1. amorphous Ga-Zn oxide (Ga:Zn = 1:2), Zn atom (bonded to 4 O; 3.88 Å from the defect) at an O vacancy (charge 0; the missing O was bonded to 1 Ga and 2 Zn; nearest metals Ga at 1.5 Å, Zn at 1.5 Å, Zn at 2.1 Å, Ga at 3.2 Å and Zn at 3.4 Å): LAK on r²SCAN geometries (remark: such values missed their lab check; a learned potential made the glass) C_Q(⁶⁷Zn) 20.9 MHz